Simulation summary

Formula & Space group & Theory & Remark & Density [g/cm³] & experiment \\
\hline
BiAsF$_{8}$ & P2$_{1}$/m, no. 11 & r2SCAN+rVV10 & - & 5.33 & - \\
RuCo$_{3}$La$_{4}$O$_{12}$ & P$\bar{1}$, no. 2 & r2SCAN+U & - & 7.01 & - \\
antimony selenide & Fdd2, no. 43 & r2SCAN+rVV10 & - & 5.61 & Sb2Se3 (Pnma): density = 5.81 g/cm³ (300 K) \\
Sm$_{4}$PmN$_{5}$ & I4, no. 79 & r2SCAN & 4f levels left out & 8.36 & - \\
RhCa$_{2}$O$_{4}$ & Cmmm, no. 65 & r2SCAN & - & 4.15 & - \\
Na2Th(PO4)2 & C2/c & r2SCAN & elastically unstable & 4.79 & - \\
tetragonal strontium zirconate & I4/mcm, no. 140 & r2SCAN & - & 5.41 & density = 5.3 g/cm³ (tetragonal perovskite, 1173 K, theoretical density) \\
bismuth niobate & I4$_{1}$/a, no. 88 & r2SCAN & elastically unstable & 7.56 & BiNbO4 (phase not stated): density = 7.297 g/cm³ (from XRD lattice parameters) \\
Ba2Pd3ZnSn4 & P-4m2 & r2SCAN & - & 7.64 & - \\
Ga$_{2}$Ru$_{2}$La$_{7}$ & Imm2, no. 44 & r2SCAN & - & 6.87 & - \\
Zn$_{2}$Mg$_{5}$ & C2/c, no. 15 & r2SCAN & elastically unstable & 2.96 & - \\
AlAg$_{2}$La & Pnma, no. 62 & r2SCAN & - & 7.10 & - \\
SrYAuSe2S & Cmcm & r2SCAN & - & 6.40 & - \\
Sn$_{6}$SbTe$_{3}$S$_{2}$ & C2/m, no. 12 & r2SCAN+rVV10 & - & 6.25 & - \\
AuPt$_{4}$U & F$\bar{4}$3m, no. 216 & r2SCAN & - & 18.8 & - \\
Zn$_{4}$YSi$_{2}$ & Cmmm, no. 65 & r2SCAN & elastically unstable & 5.88 & - \\
C$_{6}$H$_{10}$Ba$_{2}$O$_{12}$S$_{2}$ & P2$_{1}$/m, no. 11 & r2SCAN+rVV10 & - & 2.83 & - \\
NiMn$_{2}$P$_{3}$O$_{12}$ & C2, no. 5 & r2SCAN+U & elastically unstable & 3.61 & - \\
Ga$_{2}$CuLaSi & Imm2, no. 44 & r2SCAN & - & 6.63 & - \\
Bi$_{2}$PtRhBa & P2$_{1}$/m, no. 11 & r2SCAN+rVV10 & - & 11.1 & - \\
La2NiO3F2 & Cccm & r2SCAN+U & - & 6.59 & - \\
Pt$_{3}$NiLa$_{2}$As$_{4}$ & P$\bar{4}$m2, no. 115 & r2SCAN & - & 10.5 & - \\
AuCa$_{2}$Sr & Cmcm, no. 63 & r2SCAN & - & 4.27 & - \\
AlZn$_{4}$Cu$_{3}$ & C2/m, no. 12 & r2SCAN & - & 7.70 & - \\
FeCu$_{2}$O$_{4}$ & I4$_{1}$/amd, no. 141 & r2SCAN+U & - & 5.32 & - \\
La2Au3GaGe4 & P-4m2 & r2SCAN & - & 9.69 & - \\
Fe$_{4}$NiZnO$_{8}$ & R3m, no. 160 & r2SCAN+U & - & 5.23 & Zn0.5Ni0.5Fe2O4 (alloy, spinel, Fd-3m): density = 5.35 g/cm³ (ceramic, 298 K, X-ray density, X-ray diffraction) \\
In$_{3}$Pt$_{4}$Sr$_{2}$Ge & P$\bar{4}$m2, no. 115 & r2SCAN & - & 10.1 & - \\
Na$_{3}$La$_{2}$B$_{3}$O$_{9}$ & Amm2, no. 38 & r2SCAN & - & 4.09 & - \\
Co$_{2}$CrCa$_{4}$C$_{5}$ & C2/m, no. 12 & r2SCAN & - & 3.34 & - \\
Li$_{2}$Ti$_{2}$P$_{3}$O$_{12}$ & Pbcn, no. 60 & r2SCAN+U & - & 2.91 & - \\
In$_{3}$Hf$_{2}$Sc$_{3}$ & Immm, no. 71 & r2SCAN & - & 7.75 & - \\